AgZnCdGaTe4 (Pm) was studied in HSE06, where its energy of mixing from AgCd2GaTe4 and AgZn2GaTe4 in the Pm structure equals -2.206 meV/atom.